Calculated properties

| compound | space group | case | theory | remark | E_vac − EF [eV] |
|---|---|---|---|---|---|
| Cr2TeO6 | - | thin (001)-oriented layer, thickness of about 9 Å, with substitution of the outermost O by Se | HSE12s | doubtful: this k-mesh is coarse for a metal | 4.84 |
| BaAuGa2 | - | thin (11-20)-oriented layer, thickness t ≈ 9 Å (ordered-cell indices), In substitution at the outermost Ga sites | GGA-PBEsol | - | 3.56 |
| Ru2IrSi3 | P4/mmm | (110) surface, 10.4 Å film | HSEsol | - | 4.94 |
| ordered Sc0.5Ga0.5N | C2/m, No. 12 | (010) slab, 4.6 Å thick | GGA-PBEsol | doubtful: the cell's symmetry or starting geometry may have kept it from a lower structure | 3.89 |